Calculated properties

When AcNaS2 (space group R-3m) is calculated with r2SCAN+rVV10, the shear modulus is 24 GPa and the Young's modulus is 59 GPa.
When MnSi4Te2 (space group P-3m1) is calculated with r2SCAN+rVV10, the largest atomic moment is 4.22 μB, the magnetisation is 0.00 T, the size of the spin polarisation at Fermi level is 0.00 % and the lead of parallel spins over the best other order is -15.5 meV per magnetic atom.
We ran DFT-r2SCAN on SrIr2As2 (space group I4/mmm) and found that its net moment is 0.00 μB per atom.
We ran a fit to the RPA's screening (on r2SCAN's bands) on Sr2PH (space group P2_1/c) and found that its inverse range of the screening is 1.19 Å⁻¹.